DFT results

DFT-r2SCAN predicts that a neutral Se-on-Te antisite (site 1 of 2) in Cd6SSe3Te2 (Pm, #6) (24-atom simulation cell) has an average nearest-neighbor outward relaxation at the defect site of -0.122 Å and a max. displacement of host atoms of 0.137 Å.